PBE-D4 predicts that Cu2(acetylenedicarboxylate)(acetylenedicarboxylate)(difluoropyrazine) has a CF<sub>4</sub> binding energy of 19.9 kJ mol⁻¹, a NF<sub>3</sub> binding energy of 16.4 kJ mol⁻¹, a largest pore cavity diameter d<sub>LCD</sub> of 6.48 Å and a limiting pore aperture of 5.9 Å.